1. (2×2)-O_fcc/Ir(111) at θ_O = 0.25, surface Ir atom (bonded to O and 9 Ir, and to Si of the adsorbate; 1.1 Å below the adsorbate-free surface's top heavy atom; one of 2 alike) beside reacted trisilylamine (split into H4NSi3 (on Ir and O) and 5 × H (on Ir)), surface coverage 0.98 nm⁻²: r2SCAN+rVV10 (remark: other products may be lower) d(Ir–O) 2.07 Å, shortest Ir–Ir bond length 2.66 Å, max. Ir-Ir bond distance 2.85 Å, length of the Ir-Si bond to the adsorbed species 2.41 Å